tetragonal BeN6 [I-42d, tetragonal] by HSE06 → calculated minimum direct band gap 5.80 eV
MgCd2As2 [P-3m1] by HSE06 → calculated minimum direct band gap 0.57 eV, crystallographic density D_x 5.92 g cm⁻³
Ba3SnTeS7 [P63] by r2SCANh → calculated minimum direct band gap 3.44 eV, calculated energy gap including spin-orbit interaction 3.36 eV, crystallographic density D_x 3.96 g cm⁻³, decomposition energy ΔE_d (compound minus competing phases) -1 meV per atom
tetragonal potassium platinum chloride (K2PtCl5) [P4/mmm, tetragonal] by HSEsol → calculated minimum direct band gap 0.89 eV, calculated energy gap including spin-orbit interaction 0.69 eV, crystallographic density D_x 3.26 g cm⁻³, decomposition energy ΔE_d (compound minus competing phases) 46 meV per atom